- amorphous In-Ga-Zn oxide (In:Ga:Zn = 2:3:1), Ga atom (bonded to 4 O at 1.79 to 1.90 Å), defect-free, quenched sample 2: r²SCAN with semicore states (remark: such values missed their lab check; a learned potential made the glass) NQCC C_Q for Ga-71 25.2 MHz
- layered hexagonal (held flat) AlN with B on 2.08% of the cation sites, stress-free, one quasi-random Al47BN48 cell: r²SCAN+rVV10 mean Bader net atomic charge on aluminum 2.53 e, mean Bader net atomic charge on boron 2.22 e, mean Bader net atomic charge on nitrogen -2.52 e